{"formula": "rhombohedral MgZrN2", "sg": "R-3m", "case": "(10-14) face", "xc": "r2SCAN", "surface energy σ [J/m^2]": 1.27}
{"formula": "orthorhombic Ti3AlN", "sg": "Cmcm", "case": "(023) face", "xc": "r2SCAN", "surface energy σ [J/m^2]": 2.25}
{"formula": "tetragonal Pt2MnAl", "sg": "I4/mmm", "case": "(114) face", "xc": "r2SCAN", "surface energy σ [J/m^2]": 1.76}
{"formula": "orthorhombic GdHfO2N", "sg": "Pnma", "case": "(001) face", "xc": "r2SCAN", "surface energy σ [J/m^2]": 1.31}
{"formula": "tetragonal Ni5B3", "sg": "I4/mcm", "case": "(001) face, NM calculation", "xc": "r2SCAN", "surface energy σ [J/m^2]": 2.28}
{"formula": "Y17Fe6SbO36", "sg": "P1", "case": "(100) surface", "xc": "r2SCAN", "surface energy σ [J/m^2]": 1.08}
{"formula": "hexagonal HfTa2AlB4", "sg": "P63/mmc", "case": "(0001) face", "xc": "r2SCAN", "surface energy σ [J/m^2]": 2.57}
{"formula": "rhombohedral La3InO6", "sg": "R-3", "case": "(12-32) face", "xc": "r2SCAN", "surface energy σ [J/m^2]": 1.03}
{"formula": "tetragonal ScTaAl2", "sg": "P4/mmm", "case": "(203) face", "xc": "r2SCAN", "surface energy σ [J/m^2]": 1.76}
{"formula": "KBaGaC6", "sg": "P-3m1", "case": "(0001) surface", "xc": "r2SCAN+rVV10", "surface energy σ [J/m^2]": 0.24}
{"formula": "rhombohedral ordered GaGe0.5Si0.5Se", "sg": "R-3m", "case": "(01-12) face", "xc": "r2SCAN+rVV10", "surface energy σ [J/m^2]": 0.88}
{"formula": "orthorhombic CsZr4Si4Te4", "sg": "Cmmm", "case": "(010) face", "xc": "r2SCAN+rVV10", "surface energy σ [J/m^2]": 0.31}
{"formula": "hexagonal Hf7B10N2", "sg": "P-6m2", "case": "(10-12) face", "xc": "r2SCAN", "surface energy σ [J/m^2]": 3.32}
{"formula": "monoclinic Sc5SbTe5", "sg": "C2/m", "case": "(20-1) face", "xc": "r2SCAN+rVV10", "surface energy σ [J/m^2]": 0.60}
{"formula": "Mg3ZnInGa7Te16", "sg": "P-4", "case": "(111) surface", "xc": "r2SCAN", "surface energy σ [J/m^2]": 0.37}
{"formula": "monoclinic CaNdSc4O8", "sg": "P21/c", "case": "(010) face", "xc": "r2SCAN", "surface energy σ [J/m^2]": 1.15}
{"formula": "damiaoite (PtIn2)", "case": "(331) face", "xc": "r2SCAN", "surface energy σ [J/m^2]": 0.97}
{"formula": "trigonal CsSiC3", "sg": "P-3m1", "case": "(0001) face", "xc": "r2SCAN", "surface energy σ [J/m^2]": 0.23}
{"formula": "orthorhombic Tl2ThTe3", "sg": "Fddd", "case": "(111) face", "xc": "r2SCAN+rVV10", "surface energy σ [J/m^2]": 0.42}
{"formula": "cubic RbBaPdTaO6", "sg": "F-43m", "case": "(100) face", "xc": "r2SCAN+rVV10", "remark": "may be polar", "surface energy σ [J/m^2]": 1.25}
{"formula": "ZnTiN2", "sg": "Pna21", "case": "(110) surface", "xc": "r2SCAN+rVV10", "surface energy σ [J/m^2]": 1.88}
{"formula": "tetragonal Hf2TaSi2", "sg": "P4/mbm", "case": "(221) face", "xc": "r2SCAN", "surface energy σ [J/m^2]": 2.45}
{"formula": "orthorhombic CaNd2Os3Si9", "sg": "Cmmm", "case": "(110) face", "xc": "r2SCAN", "surface energy σ [J/m^2]": 1.13}
{"formula": "triclinic Sb2SeBr4", "sg": "P1", "case": "(102) face", "xc": "r2SCAN+rVV10", "surface energy σ [J/m^2]": 0.18}